Simulation summary

amorphous In-Ga-Zn oxide (In:Ga:Zn = 1:1:4), Zn atom (bonded to 3 O; to 4 O without the defect; 3.81 Å from the defect) at an O vacancy holding one H (charge +1; as H on metal; the missing O was bonded to 1 In and 2 Zn; nearest metals Zn at 1.8 Å, In at 2.0 Å, Zn at 3.0 Å, Zn at 3.1 Å and Ga at 3.1 Å); LAK on r2SCAN geometries (remark: such values missed their lab check; a learned potential made the glass); quadrupole coupling C_Q of ⁶⁷Zn: 54.6 MHz
amorphous InGaZnO4 of low density (5.53 g/cm³), Zn atom (bonded to 4 O; 3.69 Å from the defect) at an O vacancy (charge +2; the missing O was bonded to 2 In and 1 Ga; nearest metals In at 2.1 Å, In at 2.5 Å, Ga at 2.6 Å, Ga at 3.2 Å and Zn at 3.6 Å); HSE06 on r2SCAN geometries (remark: such values missed their lab check; a learned potential made the glass; includes a lasting rearrangement of the glass); quadrupole coupling C_Q of ⁶⁷Zn: 27.7 MHz
amorphous indium-zinc oxide (1:3 In:Zn), Zn atom (bonded to 4 O; 2.95 Å from the defect) at an O vacancy holding one H (charge -1; as H on metal; the missing O was bonded to 4 Zn; nearest metals Zn at 1.3 Å, Zn at 1.7 Å, Zn at 1.7 Å, Zn at 2.8 Å and In at 3.3 Å); LAK on r2SCAN geometries (remark: such values missed their lab check; a learned potential made the glass; it may ionize in a larger cell; metals trap two of the electrons, and in HSE06 such forms are almost never as stable as charge +1; includes a lasting rearrangement of the glass; the sign means little, as η is near 1); quadrupole coupling C_Q of ⁶⁷Zn: -10.2 MHz
amorphous In-Ga-Zn-O (In:Ga:Zn = 1:1:2), Zn atom (bonded to 3 O and 1 H; to 4 O without the defect; 1.67 Å from the defect) at an O vacancy holding one H (charge -1; as H on metal; the missing O was bonded to 1 In and 2 Zn; nearest metals Zn at 1.9 Å, Zn at 2.3 Å, Zn at 2.9 Å, In at 2.9 Å and Zn at 3.3 Å); HSE06 on r2SCAN geometries (remark: such values missed their lab check; a learned potential made the glass; it may ionize in a larger cell; metals trap two of the electrons, and in HSE06 such forms are almost never as stable as charge +1; includes a lasting rearrangement of the glass); quadrupole coupling C_Q of ⁶⁷Zn: 18.1 MHz
amorphous In-Ga-Zn-O (In:Ga:Zn = 1:3:6), Zn atom (bonded to 4 O at 1.87 to 2.08 Å), pristine, quenched model 1; LAK on r2SCAN geometries (remark: such values missed their lab check; a learned potential made the glass; the sign means little, as η is near 1); quadrupole coupling C_Q of ⁶⁷Zn: 25.2 MHz